Compound; Space group; System; Theory; Remark; Result
MgZr6Bi2; #189; -; DFT (r2SCAN); -; "avg. Bader vol. (Mg) 6.5 Å3; avg. Bader vol. (Zr) 22.9 Å3; avg. Bader vol. (Bi) 33.5 Å3"
Y3VB7; #63; -; DFT (r2SCAN); -; "saturation magnetic polarisation Js 0.022 T; spin polarization at the Fermi level -9 %"
Ag4Zn2Sn; #139; 119Sn Mössbauer spectroscopy; DFT (r2SCAN); -; "tin isomer shift referenced to SnO2 or CaSnO3 2.82 mm/s; ΔEQ(Sn) -0.24 mm/s; EFG Vzz (Sn) 2.91 ×10²¹ V/m²; electric field gradient asymmetry η at the tin nucleus 0.00"
VPd6Hg; #123; -; DFT (r2SCAN); -; heat of formation -0.25 eV/atom
T2-MgAl2C2; P-3m1; -; DFT (r2SCAN); -; bulk modulus 144 GPa
Ba3Rh2Au2; #12; -; DFT (r2SCAN); -; "smallest rhodium–rhodium separation d_min 2.44 Å; shortest Rh–Au bond length 2.78 Å; shortest Ba–Rh bond length 3.14 Å"
scheelite ErVO4; -; -; r2SCAN shifted to the HSE06 gap; 4f levels left out; "direct absorption onset at α = 1 μm⁻¹ 4.44 eV; theoretical offset of the absorption onset above the band gap 0.17 eV; direct absorption onset at α = 10 μm⁻¹ 4.75 eV; direct contribution to the absorption coefficient at 589 nm 0.00 per μm; photovoltaic efficiency limit of a 0.5 μm film from direct optical transitions 0.0 %"
BaLa2Si6; #191; -; DFT (r2SCAN); -; "electron occupation of the 3p subshell per silicon atom 2.9; silicon 3p band centre (filled states only, Fermi level at zero) -3.79 eV"